- cubic Mg2AuGa intermetallic in Fm-3m: DFT (r2SCAN) N_5d(EF) of Au in states/(eV·Au atom) 0.070, N_4s(EF) of Ga in states/(eV·Ga atom) 0.082, N_4p(EF) of Ga in states/(eV·Ga atom) 0.59